{"compound": "amorphous InGaZnO4 cooled from the melt at 3 K/ps", "system": "Ga atom (neighbours O at 1.81, 1.85, 1.87 and 1.87 Å; nearest metal Zn at 2.80 Å; 2.29 Å from the defect) at an O vacancy (charge +2; the missing O was bonded to 2 In, 1 Ga and 1 Zn; nearest metals In at 2.0 Å, Zn at 2.1 Å, Ga at 2.3 Å, In at 2.8 Å and In at 2.8 Å)", "method": "r2SCAN", "remark": "not checked against measurements; a learned potential made the glass; includes a lasting rearrangement of the glass; without the cell's charged background, about 0.2 eV higher per unit of positive charge; with the core hole its sign may differ", "Ga 1s binding energy shift without final-state effects, relative to the Ga average in the defect-free film [eV]": 0.03, "initial-state gallium 1s core-electron binding energy minus that of the same atom without the defect [eV]": 0.41}